Computed values

r2SCANh gives tetragonal Zn32PoO16S15 (I-4) a ΔEf of -1.24 eV/atom.